Computed values

AgCu2Sc3Se6 [P2/m]
functional: r2SCAN
r2SCAN-BTE κ$_l$ ∥ a at room temperature: 0.91 W m⁻¹ K⁻¹
lattice thermal conductivity along the b axis at room temperature (BTE, r2SCAN): 1.11 W m⁻¹ K⁻¹
κ$_L$,c(300 K) from DFT (r2SCAN) + phonon BTE: 0.47 W m⁻¹ K⁻¹
r2SCAN BTE mean free path Λ$_{50}$ at 50% thermal conductivity accumulation at room temperature: 4.0 nm
lattice contribution to the thermal conductivity at room temperature (directional average, single isotope per element, r2SCAN + BTE): 0.84 W m⁻¹ K⁻¹
four-phonon (4ph) share of scattering among the phonons responsible for heat transport at room temperature from the Peierls–Boltzmann equation in r2SCAN: 20.0 %

Cu2HgSiSe2S2 [C2]
functional: r2SCAN
r2SCAN-BTE κ$_l$ ∥ a at room temperature: 1.12 W m⁻¹ K⁻¹
lattice thermal conductivity along the b axis at room temperature (BTE, r2SCAN): 1.35 W m⁻¹ K⁻¹
κ$_L$,c(300 K) from DFT (r2SCAN) + phonon BTE: 1.51 W m⁻¹ K⁻¹
r2SCAN BTE mean free path Λ$_{50}$ at 50% thermal conductivity accumulation at room temperature: 56.2 nm
lattice contribution to the thermal conductivity at room temperature (directional average, single isotope per element, r2SCAN + BTE): 1.30 W m⁻¹ K⁻¹
four-phonon (4ph) share of scattering among the phonons responsible for heat transport at room temperature from the Peierls–Boltzmann equation in r2SCAN: 24.6 %

NiPtS$_2$Br$_2$ [P-3m1]
functional: r2SCAN+rVV10
remark: without scattering by spins
r2SCAN-BTE κ$_l$ ∥ a at room temperature: 44.03 W m⁻¹ K⁻¹
lattice thermal conductivity along the b axis at room temperature (BTE, r2SCAN): 44.03 W m⁻¹ K⁻¹
κ$_L$,c(300 K) from DFT (r2SCAN) + phonon BTE: 0.49 W m⁻¹ K⁻¹
lattice contribution to the thermal conductivity at room temperature (directional average, single isotope per element, r2SCAN + BTE): 30.31 W m⁻¹ K⁻¹
κ$_{lat}$ along the highest-conductivity axis (T = 300 K, r2SCAN+rVV10): 44.0 W m⁻¹ K⁻¹

ScSbO$_4$ [Pnc2]
functional: r2SCAN
r2SCAN-BTE κ$_l$ ∥ a at room temperature: 17.66 W m⁻¹ K⁻¹
lattice thermal conductivity along the b axis at room temperature (BTE, r2SCAN): 19.66 W m⁻¹ K⁻¹
κ$_L$,c(300 K) from DFT (r2SCAN) + phonon BTE: 19.13 W m⁻¹ K⁻¹
r2SCAN BTE mean free path Λ$_{50}$ at 50% thermal conductivity accumulation at room temperature: 72.6 nm
lattice contribution to the thermal conductivity at room temperature (directional average, single isotope per element, r2SCAN + BTE): 18.90 W m⁻¹ K⁻¹
four-phonon (4ph) share of scattering among the phonons responsible for heat transport at room temperature from the Peierls–Boltzmann equation in r2SCAN: 2.1 %